Simulation summary

According to LAK + Boltzmann transport with a constant mean free path, TaSn2 (space group Fddd) (r2SCAN structure, axes a < b < c) (remark: the same calculation in r2SCAN missed its lab check) has an ordinary weak-field Hall coefficient at 295 K (negative if electron-like) (field along a) of -4.67 ×10⁻¹⁰ m³/C, an ordinary weak-field Hall coefficient at 295 K (negative if electron-like) (field along b) of -0.853 ×10⁻¹⁰ m³/C, an ordinary weak-field Hall coefficient at 295 K (negative if electron-like) (field along c) of 1.31 ×10⁻¹⁰ m³/C and an ordinary weak-field Hall coefficient at 295 K (negative if electron-like) (averaged over directions) of -1.40 ×10⁻¹⁰ m³/C.
At the LAK + Boltzmann transport with a constant mean free path level, PtAg3 intermetallic (space group Pm-3m, No. 221) (at the r2SCAN equilibrium geometry) (remark: the same calculation in r2SCAN missed its lab check) shows an ordinary weak-field Hall coefficient at 295 K (negative if electron-like) of -0.595 ×10⁻¹⁰ m³/C.
According to LAK + Boltzmann transport with a constant relaxation time, Zr5Sn3B (space group P63/mcm) (r2SCAN structure) (remark: the same calculation in r2SCAN missed its lab check on Hall coefficients for a constant mean free path; the mean Hall coefficient's sign depends on the scattering that is assumed; so anisotropic that a polycrystal's value can lie far from the mean) has an ordinary weak-field Hall coefficient at 295 K (negative if electron-like) (field along a) of 1.07 ×10⁻¹⁰ m³/C, an ordinary weak-field Hall coefficient at 295 K (negative if electron-like) (field along c) of 0.642 ×10⁻¹⁰ m³/C and an ordinary weak-field Hall coefficient at 295 K (negative if electron-like) (averaged over directions) of 0.928 ×10⁻¹⁰ m³/C.
According to HSE06 + Boltzmann transport with a constant mean free path, NiHg4 intermetallic (space group Im-3m, No. 229) (at the r2SCAN equilibrium geometry) (remark: the same calculation in r2SCAN missed its lab check) has an ordinary weak-field Hall coefficient at 295 K (negative if electron-like) of 4.06 ×10⁻¹⁰ m³/C.
According to r²SCAN + Boltzmann transport with a constant relaxation time, L10 RhV (at the r2SCAN equilibrium geometry) (remark: this method missed its lab check on Hall coefficients for a constant mean free path; the lattice has imaginary phonons at 295 K in one or more functionals) has an ordinary weak-field Hall coefficient at 295 K (negative if electron-like) (field along a) of 1.47 ×10⁻¹⁰ m³/C, an ordinary weak-field Hall coefficient at 295 K (negative if electron-like) (field along c) of 1.23 ×10⁻¹⁰ m³/C and an ordinary weak-field Hall coefficient at 295 K (negative if electron-like) (averaged over directions) of 1.39 ×10⁻¹⁰ m³/C.
According to r²SCAN + Boltzmann transport with a constant mean free path, SrPd2Bi2 (space group P21/m) (r2SCAN structure, axes b < a < c) (remark: this method missed its lab check; without dispersion, so weakly bound layers or chains may lie too far apart; a component's sign depends on the scattering that is assumed; so anisotropic that a polycrystal's value can lie far from the mean) has an ordinary weak-field Hall coefficient at 295 K (negative if electron-like) (averaged over directions) of 2.14 ×10⁻¹⁰ m³/C.
At the HSE06 + Boltzmann transport with a constant mean free path level, Pt3Ga intermetallic (space group P4/mbm, No. 127) (at the r2SCAN equilibrium geometry) (remark: the same calculation in r2SCAN missed its lab check; the mean Hall coefficient's sign depends on the scattering that is assumed) shows an ordinary weak-field Hall coefficient at 295 K (negative if electron-like) (field along a) of -1.85 ×10⁻¹⁰ m³/C, an ordinary weak-field Hall coefficient at 295 K (negative if electron-like) (field along c) of -0.035 ×10⁻¹⁰ m³/C and an ordinary weak-field Hall coefficient at 295 K (negative if electron-like) (averaged over directions) of -1.25 ×10⁻¹⁰ m³/C.
At the LAK + Boltzmann transport with a constant relaxation time level, LuNiPb intermetallic (space group P-62m, No. 189) (at the r2SCAN equilibrium geometry) (remark: the same calculation in r2SCAN missed its lab check on Hall coefficients for a constant mean free path; so anisotropic that a polycrystal's value can lie far from the mean) shows an ordinary weak-field Hall coefficient at 295 K (negative if electron-like) (field along a) of 2.99 ×10⁻¹⁰ m³/C, an ordinary weak-field Hall coefficient at 295 K (negative if electron-like) (field along c) of 52.7 ×10⁻¹⁰ m³/C and an ordinary weak-field Hall coefficient at 295 K (negative if electron-like) (averaged over directions) of 19.6 ×10⁻¹⁰ m³/C.